When an O atom (neighbours Zn at 1.87 Å (which has 3 O), In at 2.09 Å (5 O), In at 2.10 Å (5 O)) in reduced-density amorphous InGaZnO4 (ρ = 4.75 g cm⁻³) (undefected host, quenched structure no. 4, broadening width 1 eV, energies corrected to reproduce the experimental peak in ZnO) is calculated with r2SCAN with half a core hole (remark: not checked against measurements; a learned potential made the glass), the O K-edge σ_abs at peak 1 of 5 is 0.86 Mb, the O K-edge XANES peak height (absolute cross section, 2nd of 5 peaks) is 0.88 Mb, the O K-edge absorption cross section at the 3rd of 5 peaks is 0.67 Mb, the absolute height of the 4th of 5 oxygen K-edge XAS peaks is 0.74 Mb and the absolute height of the 5th of 5 oxygen K-edge XAS peaks is 0.75 Mb.